| Formula | Space group | Case | Method | Net spin on all the Ga atoms [electrons] | Net spin on all the In atoms [electrons] | Net spin on all the O atoms [electrons] | Net spin on all the Re atoms [electrons] | Net spin on all the Zn atoms [electrons] |
|---|---|---|---|---|---|---|---|---|
| InGaZnO4 (IGZO) | P2/m | rhenium-on-gallium substitution (Re_Ga), Ga/Zn row ordering, q = +3, S = 1/2, near-Cs symmetry | r2SCAN on HSE06 geometries | 0.01 | 0.01 | 0.31 | 0.66 | 0.00 |